HfO2 (Pca21), Si on Hf's site next to interstitial O, charge -1, spin 1/2, about C1 symmetry, nucleus: O with 1 Si at 1.76 Å, 1 O at 1.98 Å and 2 Hf at 2.13 to 2.26 Å, part of the defect and with the most spin; DD-PBE0 on HSE06 geometries (remark: this charge is never the stable one; the electron may be partly the host's own; the sign means little, as η is near 1); ¹⁷O quadrupolar coupling constant C_Q -5.58 MHz